DFT results

subsurface Si interstitial at the Rh(211) stepped surface, 1.4 Si atoms/nm², lowest-energy site 2.15–4.3 Å below the surface by rev-vdW-DF2 (remark: metastable, as a structure with a displaced host atom lies over 1 eV lower) → Δz of Si from the topmost clean-surface atoms (positive outward) -4.42 Å, minimum Si–Rh interatomic distance 2.19 Å, QTAIM charge of Si 1.78 e